Computed values

According to transition-state theory on HSE06-D3(BJ)//r²SCAN+rVV10 with a ωB97M-V cluster correction, the etch step (*O)3Si(OH) + HF(g) + HF(g) → (*O)3SiF + HF(g) + H2O(g) (HF replacing OH, with a second HF as the proton's relay) on non-crystalline SiO2 with free OH at an areal density of 1.4 nm⁻² (Si center with Si-O distances of 1.62, 1.64, 1.64 and 1.66 Å before reaction, 1.62 Å bond cleaved, 1.45 nm² simulation cell) (remark: r2SCAN+rVV10 missed its lab check on barriers; one patch of a glass that a learned potential made; one site of one small amorphous model; other bonds change too; the surface is metastable, as it has a lower form) has a log10 k (k in s⁻¹, reaction from the adsorbed state, 25 °C) of -4.5, a log10 k (k in s⁻¹, reaction from the adsorbed state, 250 °C) of 2.4 and a log10 k (k in s⁻¹, reaction from the adsorbed state, 600 °C) of 5.9.